{"formula": "MgScRhSn", "sg": "F-43m", "xc": "HISS", "computed bandgap [eV]": 0.00}
{"formula": "BeCd3Se2Te2", "sg": "Fmm2", "xc": "SG4", "m_h* (harmonic average over directions) [m0]": 0.226, "Voigt–Reuss–Hill shear modulus [GPa]": 18.63, "Young's modulus (Voigt–Reuss–Hill average) [GPa]": 49.80, "highest Γ-point phonon frequency of the simulation cell [cm⁻¹]": 449.6, "mixing energy relative to Be2SeTe and Cd2SeTe in the P-4m2 structure [meV atom⁻¹]": 14.82, "Poisson's ratio (Hill)": 0.336}
{"formula": "EuIr2Ge2", "sg": "I4/mmm", "xc": "r²SCAN", "heat of formation [eV atom⁻¹]": -0.79}
{"formula": "Be4TiZr", "sg": "No. 71", "xc": "PET-MAD-S 1.6 (machine-learned potential)", "volume per atom [Å³ per atom]": 12.6}